DD-RSH-CAM run on galena (PbS) in Fm-3m, P_i center finished: nearest-neighbor P-S distance (charge state +3) = 2.06 Å, nearest-neighbor P-S distance (charge state -1) = 2.06 Å